* yttrium scandium manganese silicide YScMn2Si2 (No. 99): r2SCAN interband ε2 (0.5 eV) 28, interband ε2 (0.75 eV) 25, interband ε2 (1 eV) 29, interband ε2 (1.25 eV) 24, interband ε2 (1.5 eV) 23, interband ε2 (2 eV) 17
* Pd6Al2P (P-62m): r2SCAN interband ε2 (3 eV) 10, interband ε2 (5 eV) 6.4
* ZrTiCS (No. 164): r2SCAN interband ε2 (0.5 eV) 61, interband ε2 (0.75 eV) 47, interband ε2 (1 eV) 36, interband ε2 (1.25 eV) 28, interband ε2 (1.5 eV) 16, interband ε2 (2 eV) 13
* intermetallic Ca3Mg2Ag7 (No. 166): r2SCAN interband ε2 (3 eV) 1.7, interband ε2 (5 eV) 4.5
* intermetallic CaMgGa6 (No. 25): r2SCAN interband ε2 (0.5 eV) 60, interband ε2 (0.75 eV) 59, interband ε2 (1 eV) 61, interband ε2 (1.25 eV) 47, interband ε2 (1.5 eV) 37, interband ε2 (2 eV) 30
* intermetallic Mg2Ni3Ga2 (No. 166): r2SCAN interband ε2 (3 eV) 11, interband ε2 (5 eV) 7.3
* calcium rhodium zinc silicide CaRh3ZnSi (No. 187): r2SCAN interband ε2 (3 eV) 7.1, interband ε2 (5 eV) 5.6
* intermetallic ZrTi2Co2 (No. 36): r2SCAN interband ε2 (3 eV) 23, interband ε2 (5 eV) 9.8
* intermetallic Nb2MoRu (No. 123): r2SCAN interband ε2 (0.5 eV) 73, interband ε2 (0.75 eV) 55, interband ε2 (1 eV) 42, interband ε2 (1.25 eV) 42, interband ε2 (1.5 eV) 63, interband ε2 (2 eV) 37
* Zr2PtZn16 (R3m): r2SCAN interband ε2 (3 eV) 23, interband ε2 (5 eV) 8.0
* YZn4 (I4/mmm): r2SCAN interband ε2 (3 eV) 15, interband ε2 (5 eV) 6.8
* barium bismuth scandium oxide Ba3Bi2ScO9 (No. 164): r2SCAN interband ε2 (0.5 eV) 0.00, interband ε2 (0.75 eV) 0.00, interband ε2 (1 eV) 0.00, interband ε2 (1.25 eV) 0.21, interband ε2 (1.5 eV) 1.7, interband ε2 (2 eV) 1.3
* intermetallic La3Ag2Zn7 (No. 166): r2SCAN interband ε2 (0.5 eV) 125, interband ε2 (0.75 eV) 84, interband ε2 (1 eV) 55, interband ε2 (1.25 eV) 36, interband ε2 (1.5 eV) 22, interband ε2 (2 eV) 19
* SrRhIrB2 (I-4m2): r2SCAN interband ε2 (3 eV) 7.7, interband ε2 (5 eV) 6.8
* titanium niobium selenide Ti2NbSe6 (No. 12): r2SCAN+rVV10 interband ε2 (3 eV) 6.4, interband ε2 (5 eV) 9.1
* intermetallic MoNi6Al (No. 123): r2SCAN interband ε2 (3 eV) 16, interband ε2 (5 eV) 6.8
* Mg2Rh5SnP2 (P4/mbm): r2SCAN interband ε2 (3 eV) 12, interband ε2 (5 eV) 8.3
* La5InS4 (I4/m): r2SCAN+rVV10 interband ε2 (0.5 eV) 39, interband ε2 (0.75 eV) 19, interband ε2 (1 eV) 23, interband ε2 (1.25 eV) 18, interband ε2 (1.5 eV) 12, interband ε2 (2 eV) 6.9
* intermetallic YPd2In2 (No. 11): r2SCAN interband ε2 (0.5 eV) 42, interband ε2 (0.75 eV) 32, interband ε2 (1 eV) 26, interband ε2 (1.25 eV) 25, interband ε2 (1.5 eV) 24, interband ε2 (2 eV) 17
* intermetallic CaMg3Ga2 (No. 71): r2SCAN interband ε2 (0.5 eV) 34, interband ε2 (0.75 eV) 21, interband ε2 (1 eV) 20, interband ε2 (1.25 eV) 22, interband ε2 (1.5 eV) 32, interband ε2 (2 eV) 33
* Zr2Pd2Au (Cmcm): r2SCAN interband ε2 (0.5 eV) 63, interband ε2 (0.75 eV) 50, interband ε2 (1 eV) 24, interband ε2 (1.25 eV) 20, interband ε2 (1.5 eV) 15, interband ε2 (2 eV) 13
* intermetallic In2SnBi (No. 99): r2SCAN+rVV10 interband ε2 (0.5 eV) 150, interband ε2 (0.75 eV) 177, interband ε2 (1 eV) 94, interband ε2 (1.25 eV) 63, interband ε2 (1.5 eV) 38, interband ε2 (2 eV) 27
* intermetallic Li2ZnSn2 (No. 141): r2SCAN interband ε2 (0.5 eV) 7.4, interband ε2 (0.75 eV) 19, interband ε2 (1 eV) 21, interband ε2 (1.25 eV) 17, interband ε2 (1.5 eV) 19, interband ε2 (2 eV) 24
* intermetallic Co2FeGa (No. 123): r2SCAN interband ε2 (3 eV) 17, interband ε2 (5 eV) 7.5